Simulation summary

Formula & Symmetry & Case & Theory & Remark & Result & experiment \\
\hline
ZrNb2CN2 & I4/mmm & - & DFT-PBEsol & - & electronic density of states near the Fermi level (within about 0.2 eV) 0.399 states/eV per atom & - \\
AuGa & Pnma & (001) surface, 12.6 Å film & DFT-r2SCAN & - & average nearest-neighbor distance 2.609 angstrom; distance between the top and bottom atomic planes of the slab 11.56 angstrom; minimum interatomic distance 2.572 angstrom & - \\
InGa3O6 & R3 & - & HSE06@PBE & - & computed bandgap energy 3.8 eV & (In0.25Ga0.75)2O3 (alloy): band gap 4.55 eV (PLD film) \\
Mg2ZnSi2GeP6 & Cm & - & DFT-PBEsol & - & formation enthalpy -0.2 eV/atom & - \\
aluminum niobate (AlNbO4) & Cmc2_1 & - & DFT-r2SCAN & doubtful & reciprocal of the direction-averaged inverse hole effective mass 1.423 m0 & - \\
Ga3Al2P2As3 & Imm2 & (100) facet, 4.0 Å thick film & PBEsol+D3(BJ) & - & E_vac − E_CBM 3.7 eV & - \\
Al3In5Ga2As10 & Pm & - & DFT-r2SCAN & - & formation enthalpy -0.5 eV/atom & - \\
Y2Sc3N5 & I4/mmm & (110) facet, 7.0 Å thick film & DFT-PBEsol & - & average nearest-neighbor distance 2.222 angstrom; distance between the top and bottom atomic planes of the slab 4.799 angstrom; minimum interatomic distance 2.140 angstrom & - \\